{"formula": "sapphire (alumina)", "case": "complex of a missing O atom and H in an interstitial position (v_O–Hᵢ), charge -3, C1 symmetry, local vibrational mode: the 2nd highest of 3", "xc": "RPBE at r2SCAN's lattice", "harm. freq. [cm⁻¹]": 1520}
{"formula": "bare Mo(110)", "case": "MoCl5 adsorbed on a full inhibitor layer of 1,3-dimethylimidazol-2-ylidene (bound by IMe → C5H7N2* + ½ H2; 2.6 per nm²), 1.54 nm² cell", "xc": "r2SCAN+rVV10", "shortest distance from the molecule's Cl to the surface's Mo [Å]": 2.51, "nearest-neighbour distance from the molecule's Mo to inhibitor C [Å]": 2.18, "h(Mo) of the precursor above the uppermost heavy atom of the unperturbed layer [Å]": -0.3, "net QTAIM (Bader) charge of the adsorbed species [e]": -1.60}
{"formula": "cubic rhodium", "sg": "Fm3̄m", "case": "unsupported (100) film with a thickness of 1.14 nm, made, thickness: 6 atomic layers, adsorbate: O (ordered, top side only), coverage: 6.9 atoms/nm²", "xc": "RPBE on rescaled r2SCAN geometries", "DOS at E_F per conductor atom [states/(eV atom)]": 1.61}
{"formula": "AlH(N(CH₃)₃)* → Al(N(CH₃)₃)* + H* on Ru(0001)", "xc": "rev-vdW-DF2", "remark": "this method puts whole depositions too far uphill", "reaction energy with each species adsorbed separately [eV]": -0.06}
{"formula": "splitting of Sc(OH)₂(H₂O)-OSc(OH)₂(H₂O) (Sc₂O₃ model cluster) at the Sc–O bond by H₂O₂ (its O–O bond remaining unbroken) under aqueous conditions", "case": "3 additional explicit water molecules, 1 M etchant, pathway in which the metal first binds the incoming group", "xc": "PBE0-D3(BJ)/SMD//B3LYP-D4", "remark": "this method missed its lab check; includes the metal's uptake of water; the metal may hold too few waters; forms with a further bridge, which can be much lower, were left out", "free energy of the pre-reaction complex with respect to the isolated reactants at 25 °C [kJ mol⁻¹]": -52.8, "Gibbs energy of activation Δ‡G for TS1 measured from the isolated reactants (formation of the Sc-O bond, 25 °C) [kJ mol⁻¹]": -30.7, "G(first intermediate) − G(separated reactants) at 25 °C (intermediate with the bond intact and a new non-water group on the metal) [kJ mol⁻¹]": -48.7, "relative Gibbs energy of TS2 (hydrogen transfer, 25 °C, separated reactants as zero) [kJ mol⁻¹]": -45.3, "free energy of intermediate 2, with the bond unbroken and a new non-aqua ligand on the metal centre, relative to the isolated reactants at 25 °C [kJ mol⁻¹]": -61.4, "free energy of the third transition state (Sc-O bond breaking) with respect to the isolated reactants at 25 °C [kJ mol⁻¹]": -25.7}
{"formula": "the second transition state in the aqueous cleavage of the Si-N bond of Si(NH2)2(OH)-NHSiH3 (a cluster model of silicon nitride) by HF2⁻ with NH4⁺", "case": "3 further explicit waters, etchant at 1 mol/L, its parts already together, associative path; at this point: H transfer", "xc": "ωB97M-V/SMD//B3LYP-D4", "Si-N Wiberg bond order (bond to the leaving group)": 0.79, "intrinsic atomic orbital (IAO) charge on the Si center [e]": 1.83, "IAO charge q(N) of the leaving atom [e]": -1.18}
{"formula": "beta-silicon nitride", "case": "substitutional Sb impurity at the Si site (SbSi), spin state with total moment 1 μB for defect charge 0 and 0 μB for defect charge -1, metastable form of the defect at charge 0", "xc": "HSE06", "remark": "it has rearranged away from the named sites; one charge is never the lowest (negative U); such energies were too low in their lab check", "vertical emission energy for recombination of a conduction band electron with the defect in charge state 0 [eV]": 3.09, "vertical optical transition energy for electron ionization at q = -1 [eV]": 4.93, "vertical transition energy for radiative hole capture, initial charge state -1 [eV]": 0.84, "vertical optical transition energy for hole ionization at q = 0 [eV]": 2.67}
{"formula": "a free-standing (11-20) film of 10 cation layers cut from wurtzite (P63mc) GaN", "case": "with 1 NH3 taken up on each face per 29 Å² cell", "xc": "r2SCAN+rVV10", "remark": "not checked against measurements; sensitive to the arrangement of H; the k-mesh can miss a band edge", "mean electron affinity χ of the two faces, referenced to the bulk conduction band minimum [eV]": 3.15}